MACE-MPA-0 (machine-learned potential) predicts that trigonal TiTa₂MoCo₈ in P3m1 has a lowest q = 0 optical phonon frequency ν_opt (minus sign if imaginary) of 72.38 cm-1.
MEAM (force field) predicts that rock-salt NbC in Fm-3m (-3% biaxial strain in the (111) plane) has a lowest q = 0 optical phonon frequency ν_opt (minus sign if imaginary) of 490.1 cm-1.
PBEsol gives rhombohedral Al₂PAs in R3m a lowest q = 0 optical phonon frequency ν_opt (minus sign if imaginary) of 85.15 cm-1 and an average high-frequency dielectric constant of 8.899.
r2SCAN gives L12 TaIr₃ in Pm-3m (+0.75% biaxial strain parallel to (001)) a lowest q = 0 optical phonon frequency ν_opt (minus sign if imaginary) of 118.6 cm-1.
PET-OMat-S (machine-learned potential) predicts that cubic Na₃TaSe₄ in I-43m has a lowest q = 0 optical phonon frequency ν_opt (minus sign if imaginary) of 46.11 cm-1.
MACE-MPA-0 (machine-learned potential) predicts that trigonal InAl₅N₅P in P3m1 has a lowest q = 0 optical phonon frequency ν_opt (minus sign if imaginary) of 56.34 cm-1.
rev-vdW-DF2 predicts that hexagonal B₂NP in P-6m2 has a lowest q = 0 optical phonon frequency ν_opt (minus sign if imaginary) of -209.4 cm-1.
LDA gives stannite Cu₂HgGeS₄ a lowest q = 0 optical phonon frequency ν_opt (minus sign if imaginary) of 45.21 cm-1.
PBE gives α-KBH₄ in F-43m (uniaxially strained by -2% along [110]) a lowest q = 0 optical phonon frequency ν_opt (minus sign if imaginary) of 159.7 cm-1, an average high-frequency dielectric constant of 2.308 and a directionally averaged long-wavelength refractive index of 1.519. Experimentally, unstrained KBH4 (cubic, F-43m) has a refractive index of 1.494 (at 589 nm).
SevenNet-0 (machine-learned potential) gives tetragonal ZnSbAsO in P4/nmm a lowest q = 0 optical phonon frequency ν_opt (minus sign if imaginary) of -154.9 cm-1.
PBEsol gives BaBi2Pb in P4/mmm a lowest q = 0 optical phonon frequency ν_opt (minus sign if imaginary) of 14.31 cm-1.
PBE predicts that chalcopyrite ZnSnAs2 in I-42d (at 6 GPa) has a lowest q = 0 optical phonon frequency ν_opt (minus sign if imaginary) of 45.85 cm-1.
PET-OMAD-S (machine-learned potential) gives Na2AgInP2 in P-4m2 a lowest q = 0 optical phonon frequency ν_opt (minus sign if imaginary) of 51.99 cm-1.
CHGNet 0.3.0 (machine-learned potential) predicts that K2Ni3SbO8 in R-3m has a lowest q = 0 optical phonon frequency ν_opt (minus sign if imaginary) of -186.5 cm-1.
EAM (force field) gives L10 AuCu in P4/mmm (-2% biaxial strain in the (001) plane) (remark: doubtful: it relaxed to a cell whose proportions differ from the given one's by over 8%) a lowest q = 0 optical phonon frequency ν_opt (minus sign if imaginary) of 127.0 cm-1.
PET-OMAD-S (machine-learned potential) predicts that trigonal Cd₃ZnTe₄ in P3m1 has a lowest q = 0 optical phonon frequency ν_opt (minus sign if imaginary) of 25.32 cm-1.
PET-OMat-S (machine-learned potential) gives cubic MoOS in F-43m a lowest q = 0 optical phonon frequency ν_opt (minus sign if imaginary) of 305.7 cm-1.
PET-OMat-S (machine-learned potential) predicts that trigonal Sc₂BN₃ in P3m1 has a lowest q = 0 optical phonon frequency ν_opt (minus sign if imaginary) of -307.8 cm-1.
MACE-MPA-0 (machine-learned potential) gives AlGaCO in R3m a lowest q = 0 optical phonon frequency ν_opt (minus sign if imaginary) of 132.9 cm-1.
r2SCAN gives trigonal SrCeO₃ in P3m1 a lowest q = 0 optical phonon frequency ν_opt (minus sign if imaginary) of 113.4 cm-1.
MACE-MPA-0 (machine-learned potential) gives triclinic ZrGeSi₂N₄O₂ in P1 a lowest q = 0 optical phonon frequency ν_opt (minus sign if imaginary) of 97.58 cm-1.
GFN1-xTB (tight binding) gives 4H-Cu in P63/mmc a lowest q = 0 optical phonon frequency ν_opt (minus sign if imaginary) of 48.41 cm-1.
MACE-MPA-0 (machine-learned potential) predicts that smithsonite (ZnCO₃) in R-3c has a lowest q = 0 optical phonon frequency ν_opt (minus sign if imaginary) of 140.9 cm-1.
PBE+D3(BJ) gives monoclinic CdSCl in P2₁/m a lowest q = 0 optical phonon frequency ν_opt (minus sign if imaginary) of -247.1 cm-1.